Neutral V_{Sb} (site 1 of 5) in Ga6PSb5 [Pm, monoclinic] (24-atom supercell, referenced to the pure elements) was studied in HSE (remark: doubtful: it includes the strain energy of another functional's geometry), where its formation energy equals 3.37 eV. Neutral V_{O} in FeBaTeO6 [P312, trigonal] (27-atom supercell, referenced to the pure elements) was studied in r²SCAN (remark: doubtful: the reference from which the result counts may be unsound), where its formation energy equals 1.42 eV. Neutral V_{Te} (next to 2 Cd and 2 Zn) in Zn2CdTe3 [C222_1, orthorhombic] (24-atom supercell, referenced to the pure elements) was studied in r²SCAN, where its formation energy equals 2.76 eV. Within MACE-MPA-0 (machine-learned potential), neutral V_{I} in CoTeI [Pmmn, orthorhombic] (24-atom supercell, referenced to the pure elements) (remark: doubtful: it includes the strain energy of another functional's geometry) is found to have a formation energy of 1.68 eV.